Calculated properties

Compound	Space group	System	Functional	Remark	Result
SnCoGe	F-43m	(110) surface, 6.2 Å film	DFT-LDA	-	work function φ 4.80 eV
tetragonal ScTiNi2	P4/mmm	(110) face, 8.5 Å thick layer	DFT-LDA	-	work function φ 3.69 eV
tetragonal MnPt2Al	P4/mmm	-	HSE	not the ground state	net spin moment 1.15 Bohr magnetons per atom
trigonal potassium hexachloroniobate(IV)	P-3m1	(10-10) face, 11.9 Å thick layer	r²SCAN	-	average nearest-neighbour interatomic distance 2.600 angstrom; slab thickness d between the centres of the outermost atoms 9.912 angstrom; shortest interatomic contact 2.388 angstrom
CaGaAlS4	Cmcm	neutral S interstitial, 56-atom cell, from the pure elements	GGA-PBEsol	-	formation energy E_f 0.87 eV
tetragonal In6GaAs7	I-4m2	-	r²SCAN	-	a 4.275 angstrom; c lattice constant 42.35 angstrom
monoclinic Hf3Se4	C2/m	-	HSE	doubtful: it includes the strain energy of another functional's geometry	formation energy per atom -1.32 eV/atom
Sr2GaGeN	P21/m	-	SOGGA11	-	atomic volume 24.7 A^3/atom
orthorhombic BaCa2MgSe4	Cmcm	I_Se center (next to 4 Ca), 1 out of 16	AM05	doubtful: it includes the strain energy of another functional's geometry	substitution energy 1.12 eV
orthorhombic CaPtH4	Immm	(100) face, 3.9 Å thick layer	r²SCAN	-	γ_surf 0.44 J m-2
rhombohedral magnesium hafnate	R-3	(10-11) face, 8.7 Å thick layer	HSEsol	-	calculated band gap 5.07 eV
NiB	I41/amd	(110) surface, 4.1 Å film	r²SCAN	-	γ_surf 1.59 J m-2
monoclinic CoNiCu2	C2/m	-	r²SCAN	-	average distance from Ni to its 12 nearest neighbors 2.513 angstrom; average distance from Co to its 12 nearest neighbors 2.508 angstrom
tetragonal FeCo5Al4	P4/mmm	(110) face, 4.0 Å thick layer	HSE	doubtful	work function φ 4.25 eV
tetragonal MgY4Ga3	P4/mmm	Zn_Mg center, 1 out of 4	HSE	-	electronic density of states near the Fermi level (within about 0.4 eV) 0.414 states/eV per atom
monoclinic Pt4MgGa5	Cm	-	HSE12s+SOC	-	electronic density of states near the Fermi level (within about 0.4 eV) 0.220 states/eV per atom